Computed values

At the PBEsol+DMFT level, CuCo2Te4 in I41/amd shows a largest long-lived d-shell local moment in the paramagnetic state of 0.078 μ_B and a maximum equal-time d-shell moment of 1.313 μ_B.